Computed values

Calculations on ordered In0.5Ga0.5P0.5Sb0.5 in P3m1 with BLYP yield a calculated energy gap between occupied and unoccupied states of 0.000 eV.
With DFT-LDA, we obtain for Ca5N2SeS in Cm a calculated energy band gap of 1.3 eV.
Calculations on CoPt2(110) in I4/mmm (slab thickness = 3.8 Å) with r²SCAN yield a surface energy per unit area of 2.2 J/m².
Calculations on a gallium-for-aluminum substitution in MnAl in P4/mmm (dopant: Ga, 5%) with r²SCAN yield a mean density of states in a window of roughly ±0.4 eV centred on E_F of 0.477 states/eV per atom, a spin polarisation of the electronic states near the Fermi level of -44.91 %, a M_tot per cell of 50.19 Bohr magnetons and a largest atomic spin magnetic moment of 2.594 Bohr magnetons.
Calculations on Cu substituting for Ni in Ba3CaNi in R-3m (1 in 7) with HISS yield a mean density of states in a window of roughly ±0.4 eV centred on E_F of 0.729 states/eV per atom.
Calculations on Ag substituting for Al (6-fold site) in Ca2Al2O5 in Ima2 (12.5% Ag) with HISS (remark: doubtful) yield a calculated widest gap in the density of states around E_F of 3.330 eV.
With r²SCAN, we obtain for a neutral cobalt-on-aluminum antisite defect in Co2AlSi in Fm-3m (32-atom simulation cell) a mean density of states in a window of roughly ±0.4 eV centred on E_F of 0.283 states/eV per atom, a spin polarisation of the electronic states near the Fermi level of 36.85 %, a M_tot per cell of 14 Bohr magnetons and a largest atomic spin magnetic moment of 2.209 Bohr magnetons.
With r²SCAN, we obtain for a neutral aluminum vacancy defect in LaPd5Al2 in I4/mmm (32-atom simulation cell) a mean density of states in a window of roughly ±0.4 eV centred on E_F of 0.307 states/eV per atom.
With HSE03, we obtain for a neutral molybdenum-on-vanadium antisite defect (next to 2 S and 4 Se) in MoVS3Se in Pmm2 (24-atom simulation cell) a mean density of states in a window of roughly ±0.4 eV centred on E_F of 0.340 states/eV per atom.
Calculations on Hf3CuZn8 in Cm with optB88-vdW yield a mean density of states in a window of roughly ±0.4 eV centred on E_F of 0.602 states/eV per atom.
With mBEEF, we obtain for a nanosheet of WMo2S6 in Cm (4 layers thick) (remark: doubtful) a CBM depth below vacuum of 4.8 eV.
Calculations on a neutral bromine vacancy defect (next to 3 V) in V2MnBr6 in C2/m (27-site supercell, all Δμ = 0 relative to the elemental phases) with HSE (remark: not the ground state; doubtful: it includes the strain energy of another functional's geometry) yield an E_f of 3.7 eV.
Calculations on SrAu2Sn2 in P-1 with r²SCAN yield a volume of 25 Å3/atom.
With r²SCAN, we obtain for Ta2Au in Fmmm an a-axis lattice constant of 3.658 Å, a b of 4.290 Å, a length of lattice vector c of 13.42 Å, a volumetric mass density of 17.62 g/cm³, a ⟨d_NN⟩ of 2.819 Å and a min. internuclear distance of 2.819 Å.
With MACE-MPA-0+D3(BJ) (machine-learned potential), we obtain for Sn2ZnO3 in Pmn21 a volume of 19 Å3/atom.
Calculations on Al substituting for Ge (4-fold site) in Ca2Pd4SnGe3 in C222 (1 in 9) with r²SCAN yield a mean density of states in a window of roughly ±0.4 eV centred on E_F of 0.436 states/eV per atom.